1. bare α-Al2O3(0001), surface O atom (bonded to 2 Al, and to Si of the adsorbate; 0.1 Å above the adsorbate-free surface's top heavy atom) beside reacted SiH2Cl2 (split into SiH2 (on O) and 2 × Cl (on Al)), coverage 0.73 per nm²: r2SCAN+rVV10 (remark: other products may be lower) shortest O–Al bond 1.90 Å, longest O–Al bond 1.91 Å, substrate–adsorbate bond distance d(O–Si) 1.70 Å